Simulation summary

dissociation of adsorbed CN into adsorbed C and N atoms on the Ni/Si-terminated NiSi(111) surface by RPBE//rev-vdW-DF2 -> forward activation barrier from the adsorbed reactant 1.79 eV